| Crystal | Space group | System | Functional | Length of the most stretched Ga–N bond at 0% tensile strain [Å] | Length of the most stretched Ga–N bond at 1.2% tensile strain [Å] | Length of the most stretched Ga–N bond at 3% tensile strain [Å] | Length of the most stretched Ga–N bond at 6% tensile strain [Å] | Length of the most stretched Ga–N bond at 9% tensile strain [Å] | Length of the most stretched Ga–N bond at 12% tensile strain [Å] |
|---|---|---|---|---|---|---|---|---|---|
| hexagonal gallium nitride | P63mc, no. 186 | wurtzite phase, strained uniaxially along the (0001) normal, zero transverse strain | r2SCAN meta-GGA | 1.955 | 1.970 | 1.994 | 2.043 | 2.103 | 2.187 |